Calculated properties

We ran CCSD(T)//ωB97X-D3(BJ) on SbH(NH2)⁻ formation by electron attachment to gas-phase SbH2(NH2) with loss of a neutral hydrogen atom (remark: not checked against measurements) and found that its Eth (thermochemical, 0 K) is 1.62 eV.
We ran B2GP-PLYP-D3(BJ)//ωB97X-D3(BJ) on the gas-phase ion-pair formation e⁻ + Ir(MeCp)(C2H4) → Ir(C2H4)⁺ + MeCp⁻ + e⁻ (remark: not checked against measurements) and found that its Eth (thermochemical, 0 K) is 10.13 eV.
When the gas-phase dissociative electron attachment e⁻ + P(NMe2)2 → P(NMe2)⁻ + NMe2 is calculated with B2GP-PLYP-D3(BJ)//ωB97X-D3(BJ) (remark: not checked against measurements), the Eth (thermochemical, 0 K) is 2.17 eV.
We ran r2SCAN-D4//ωB97X-D3(BJ) on the gas-phase dissociative ionization e⁻ + Rh(MeCp)(cod) → Rh(MeCp) + cod⁺ + 2 e⁻ (cod: 1,5-cyclooctadiene) (remark: not checked against measurements) and found that its Eth (thermochemical, 0 K) is 12.21 eV.
When the gas-phase dissociative electron attachment e⁻ + Hnacnac → CH3NHC(CH2)CHC(CH3)NCH3⁻ + H (parent molecule: N,N'-dimethyl-2,4-pentanediimine (enamine)) is calculated with PBE0-D3(BJ)//ωB97X-D3(BJ) (remark: not checked against measurements), the Eth (thermochemical, 0 K) is 2.39 eV.
When the gas-phase dissociative electron attachment e⁻ + InClI → InCl + I⁻ is calculated with B2GP-PLYP-D3(BJ)//ωB97X-D3(BJ) (remark: not checked against measurements), the Eth (thermochemical, 0 K) is -2.07 eV.
We ran r2SCAN-D4//ωB97X-D3(BJ) on the gas-phase dissociative ionization e⁻ + MoCl4(OMe) → MoCl3(OMe) + Cl⁺ + 2 e⁻ (remark: not checked against measurements) and found that its Eth (thermochemical, 0 K) is 15.63 eV.
When the formation of the MoCl3Br⁺/Cl⁻ ion pair in electron collisions with free MoCl4Br molecules is calculated with ωB97M-V//ωB97X-D3(BJ) (remark: not checked against measurements), the Eth (thermochemical, 0 K) is 6.97 eV.
We ran ωB97M-V//ωB97X-D3(BJ) on electron-impact polar dissociation of OsS gas to S⁻ + Os⁺ (remark: not checked against measurements; includes a large, rough spin-orbit shift) and found that its Eth (thermochemical, 0 K) is 10.28 eV.
We ran r2SCAN-D4//ωB97X-D3(BJ) on the gas-phase dissociative ionization e⁻ + TaCl(OMe) → TaCl + OCH3⁺ (rearranged) + 2 e⁻ (remark: not checked against measurements; a ground state's spin is unsure) and found that its Eth (thermochemical, 0 K) is 13.00 eV.
We ran r2SCAN-D4//ωB97X-D3(BJ) on the gas-phase ion-pair formation e⁻ + RuMeCl2 → RuCl2⁻ + CH3⁺ + e⁻ (remark: not checked against measurements) and found that its Eth (thermochemical, 0 K) is 9.64 eV.
When the gas-phase dissociative ionization e⁻ + ZnMeEt → ZnMe⁺ + C2H5 + 2 e⁻ is calculated with B2GP-PLYP-D3(BJ)//ωB97X-D3(BJ) (remark: not checked against measurements), the Eth (thermochemical, 0 K) is 10.05 eV.